Crystal & Space group & Case & Method & Remark & Zero-field splitting D (spin-spin part only) [MHz] & Size of the zero-field splitting E (spin-spin part only) [MHz] \\
\hline
3C-silicon carbide & F$\bar{4}$3m & Si vacancy paired with N incorporated on the C sublattice ($\mathrm{V_{Si}}$–$\mathrm{N_{C}}$), 3C phase, defect charge -1, total spin 1, near-C3v symmetry & PBEsol on HSE06 geometries & such values missed their lab check; not corrected for spin contamination & 1772 & 0.00 \\
cubic diamond (carbon) & - & C vacancy paired with a substitutional Mg impurity ($\mathrm{V_{C}}$–$\mathrm{Mg_{C}}$), paramagnetic S = 3/2 center, net charge +1, roughly C2h geometry & HSE06 & such values missed their lab check; a state with opposed spins is lower; the ground state is unsure; not corrected for spin contamination; values under 150 MHz may be the supercell's & -799 & 70 \\